| formula | symmetry | system | measured | functional | remark | result |
|---|---|---|---|---|---|---|
| RuPd | P4/nmm | - | - | HSEsol | - | theoretical band gap 0.00 eV |
| Ag2PtPd | P4/mmm | - | - | PBEsol+DMFT | - | maximum dynamically screened moment of a d shell in the paramagnetic state 0.023 Bohr magnetons; largest instantaneous d-electron local moment 0.561 Bohr magnetons; effective mass enhancement 1.012 |
| FeSi | Pm-3m | - | - | TM | - | electronic density of states near the Fermi level (within about 0.2 eV) 0.312 states/eV per atom; Fermi velocity averaged over the Fermi surface 1.758 10⁵ m/s |
| Cr2P2O7 (chromium(II) pyrophosphate) | C2/m | - | - | optB88-vdW+U+SOC | not the ground state | net spin moment 0.73 μ_B/atom |
| Li2BaCaP2 | P-3m1 | - | - | optB88-vdW | - | Debye temperature from elastic constants 393.7 K |
| LiAuH2 | R-3m | +3% uniaxial strain parallel to [0001] | - | B1WC | - | theoretical Eg (direct) 1.265 eV |
| Sb2Sc2SeS3Te2 | Cm | - | - | AK13 | - | directional harmonic mean hole mass ⟨1/mh*⟩⁻¹ 0.733 m₀ |
| Sc3GeSe2 | Immm | - | - | optB88-vdW | - | min. optical phonon freq. at Γ (imag. as negative) 101.2 1/cm |
| Ge2Si | P3m1 | biaxially strained by -2.25% in the (0001) plane, cell otherwise fixed | - | HSEsol | - | theoretical Eg (direct) 1.749 eV |
| Be2Zn2Te3S | Cm | - | - | GGA-PBEsol | - | atomic volume 22.5 A^3/atom |
| La4Sn3PbO4 | I4mm | - | - | MACE-MPA-0 (machine-learned potential) | - | atomic volume 23.3 A^3/atom |
| Zr2Ta2SiGe | Imma | - | - | GAM | - | theoretical band gap 0.00 eV |
| ZrTiAu | I4mm | - | - | MS2 | doubtful: it includes the strain energy of another functional's geometry | formation energy -0.43 eV/atom |
| MgCd2SSe2 | P3m1 | - | - | LDA (VWN) | doubtful: the gap is so narrow that the bands may be crossed or inverted | theoretical Eg (direct) 0.661 eV |
| Ba2PdSe | R-3m | - | - | r²SCAN | - | average electron effective mass 0.32 m₀ |
| NbNi6Ga | P4/mmm | - | - | HSE | - | electronic density of states near the Fermi level (within about 0.2 eV) 0.142 states/eV per atom |
| MoAs2 (molybdenum diarsenide) | C2/m | (001) plane strained biaxially by +1.6% | unstrained MoAs2 (C2/m): band gap 0 eV (a metal, no gap) | r2SCAN+SOC | - | theoretical band gap 0.00 eV |
| ScPdIn2 | P4/mmm | - | - | PET-MAD-S 1.6 (machine-learned potential) | - | min. optical phonon freq. at Γ (imag. as negative) 91.38 1/cm |
| ZnPtNi2N | P4/mmm | - | - | MACE-MPA-0 (machine-learned potential) | - | incompressibility 167 GPa |
| VMnIrNi | Pmmm | -2% uniaxial strain along [100] | - | PBEsol+SOC | doubtful | electronic density of states near the Fermi level (within about 0.2 eV) 0.930 states/eV per atom; largest on-site spin moment 2.413 Bohr magnetons; largest single-atom μ_orb (magnitude) 0.034 Bohr magnetons |
| WNi6Zn | P4/mmm | (001) plane strained biaxially by -1% | - | GGA-PBEsol | - | min. optical phonon freq. at Γ (imag. as negative) 135.6 1/cm |
| CdPbBi2 | I-42d | - | - | GGA-PBEsol | - | electronic density of states near the Fermi level (within about 0.4 eV) 0.280 states/eV per atom; highest Gamma-point phonon wavenumber of the calculated cell 131.7 1/cm |
| SrAlGaB2O7 | R3 | (0001) plane strained biaxially by -1.5% | - | r2SCAN0 | - | theoretical Eg (direct) 7.271 eV; E_strain 3.748 meV atom⁻¹; average in-plane stress (tensile positive) -2.839 GPa |
| Ba3TaNbO8 | R3m | - | - | GGA-PBEsol | doubtful: two programs disagree under PBEsol | optical anisotropy Δn (ne − no) 0.035 |